Calculated properties

Cl transfer from adsorbed SiCl₃CH₃ to the Ni/Si-terminated NiSi(010) surface (unit cell with b < a < c) to give SiCl₂CH₃* and Cl* by harmonic transition-state theory on RPBE//rev-vdW-DF2 (remark: the reactant is unbound in this method, so this means little) -> log10(k_f/s⁻¹) at 200 °C -0.7, log10(k_f/s⁻¹) at 300 °C 1.5, log10(k_f/s⁻¹) at 400 °C 3.1
reaction Pt(CH3)2(cod)* → Pt(CH2)(CH3)(cod)* + H* on Pt(111), cod: 1,5-cyclooctadiene by harmonic transition-state theory on optB88-vdW//rev-vdW-DF2 (remark: the same calculation in rev-vdW-DF2 missed its lab check on barriers; it probably has a faster way to split) -> log10(k_f/s⁻¹) at 200 °C 4.5, log10(k_f/s⁻¹) at 300 °C 6.0, log10(k_f/s⁻¹) at 400 °C 7.1, base-10 logarithm of the reactive sticking coefficient at 300 °C 0.0